Computed values

According to r²SCAN, the A15 W3Si (221) surface has an E_vac − EF of 4.30 eV.
At the r²SCAN level, a v_Cu^× center in SrCu2GeSe4 (Ama2, orthorhombic) (Cu-rich) shows a formation energy of 0.14 eV.
At the the study of adsorption in HSE06 (starting from r2SCAN's structures) level, the ZnSiAsP (102) surface (I212121, orthorhombic) (slab: large) shows an Ead of O using HSE06 of 0.20 eV, an Ead of S using HSE06 of -0.33 eV and an E_ads(O) − E_ads(S) (HSE06) of 0.529 eV.
According to r²SCAN, Bi15AlZr16O56 (R-3m) has a volume of 14.2 Å³/atom.
According to r²SCAN, Mn2CoSn (Imm2, orthorhombic) has an elongation of the equilibrium crystal shape of 1.05, a flatness of the Wulff polyhedron of 1.05, a Wulff-averaged surface energy of 1.074 J m-2, a formation energy of a 5-nanometer particle of 0.106 eV/atom and a sphericity of the Wulff shape of 0.91.
At the r2SCAN+rVV10 level, Sc5GeTe5 (C2/m, monoclinic) shows an elongation of the equilibrium crystal shape of 1.12, a flatness of the Wulff polyhedron of 1.092, an area fraction of the dominant facet family in the Wulff shape of 36 %, a Wulff-averaged surface energy of 0.62 J m-2, a formation energy of a 5-nanometer particle of -1.206 eV/atom and a sphericity of the Wulff shape of 0.83.
According to r²SCAN, V2MnSi6 (C222) has a maximum on-site magnetic moment of 1.18 μ_B, a Js of 0.10 T, an abs(P(EF)) of 83 % and an energy gain of the FM state over the most stable alternative spin configuration of 19 meV per magnetic atom.
According to r2SCAN0, Y16FeW7O48 (P1, triclinic) has a ρ of 6.39 g cm⁻³ and an energy relative to competing phases of 50 meV per atom.
At the r2SCAN+rVV10 level, LiAlGeTe4 (I-4, tetragonal) shows a shear elastic modulus of 15 GPa and an E of 37 GPa.
At the r²SCAN level, Hf2CdBi2 (I4/mmm) shows a formation enthalpy of -0.06 eV/atom.
At the HSE level, KScO2 (R-3m, rhombohedral) shows a calculated smallest direct band-gap energy Eg,dir of 5.89 eV.
According to r²SCAN, ScTe (P63/mmc, hexagonal) has a B0 of 69 GPa.
At the r2SCAN+U level, Ca6HgCdF16 (Fm-3m, cubic) (no spin) shows a ρ of 4.40 g cm⁻³.
According to r2SCAN+rVV10, ScHf3S6 (C2/m, monoclinic) has a volume of 19.9 Å³/atom.
At the r2SCAN+rVV10 level, the (103) surface of Ag2ZnGeSe4 (I-4) shows a surface formation energy of 0.55 J m-2.
According to r²SCAN, Ag8RhV7F48 (R-3) has a formation enthalpy of -2.44 eV/atom.
At the r2SCAN+rVV10 level, Sr2Ga2O5 (Pbca, orthorhombic) shows a B0 of 88 GPa.
At the r2SCAN+U level, MnTaO4 (P2/c) shows a magnetic moment per atom of 0.67 μB/atom.
At the HSE level, TiTe7S8O32 (P1, triclinic) shows a magnetic moment per atom of 0.00 μB/atom.
At the r²SCAN level, ErAsTe (Pnma, orthorhombic) shows a ΔE for the lowest-energy site swap of two unlike atoms of 1.16 eV.
According to r2SCAN+rVV10, Nd2AgSe (Cmcm, orthorhombic) has a volume of 26.7 Å³/atom.
At the r2SCANh level, Ca7CdZn8O16 (Cm, monoclinic) shows a bandgap calculated with spin–orbit coupling (SOC) of 3.14 eV, a ρ of 5.17 g cm⁻³ and an energy relative to competing phases of 50 meV per atom.
At the HSE level, Ba12La7ScTi8Nb8O60 (P3m1) shows a calculated energy gap of 4.08 eV.
At the r²SCAN level, the CaPt4Ga2 (111) surface (P42/mnm, tetragonal) shows an E_vac − EF of 3.96 eV.